Computed values

r2SCAN0 predicts that HgSiO3 [R-3] has a computed least direct gap of 5.95 eV, a density of 5.50 g/cm³ and an energy above competing phases of 74 meV/atom. r2SCAN+rVV10 predicts that the WTeSe(11-20) surface [P63mc] has a surface energy of 1.08 J/m2.